According to r²SCAN, the lead tin sulfide PbSnS3 in Cmcm has a density of 5.915 g/cm³, a mean distance to the nearest neighbour of 2.616 Å, a lattice constant a of 3.767 Å, a lattice constant b of 12.68 Å, a lattice constant c of 9.924 Å and a mean distance from the Pb site to its 8 nearest neighbours of 3.135 Å. As measured, PbSnS3 (orthorhombic, Pnma) has a density of 6.01 g/cm³ (calculated from X-ray cell).

At the r²SCAN level, SnHgSe2 in Cm shows a density of 6.583 g/cm³, a mean distance to the nearest neighbour of 2.751 Å, a lattice constant a of 8.386 Å, a lattice constant b of 4.812 Å, a lattice constant c of 6.595 Å and a β of the conventional cell of 115.2 °.

According to r²SCAN, Cd2SnPbP3As in P1 has a density of 5.530 g/cm³, a mean distance to the nearest neighbour of 2.562 Å, a lattice constant a of 6.006 Å, a lattice constant b of 6.040 Å, a lattice constant c of 7.308 Å and a mean distance from the As site to its 4 nearest neighbours of 2.658 Å.

According to PBEsol, Pb3AsO4F3 in P1 has a density of 6.591 g/cm³, a mean distance to the nearest neighbour of 2.019 Å, a lattice constant a of 4.595 Å, a lattice constant b of 7.078 Å, a lattice constant c of 7.440 Å and a mean distance from the Pb site to its 3 nearest neighbours of 2.370 Å.